Calculations on the (010) facet of ruthenium bismuth arsenide RuBiAs (space group P2₁/c, no. 14) (9.7 Å thick) with rev-vdW-DF2 yield an E_vac − EF of 4.56 eV. With DFT (PBEsol), we obtain for a (001) surface slab of intermetallic Ni₄Au₂Sn₇ (film thickness ~8 Å, plane indexed on the ordered lattice, Si replacing the outermost Sn atoms) an E_vac − EF of 4.78 eV.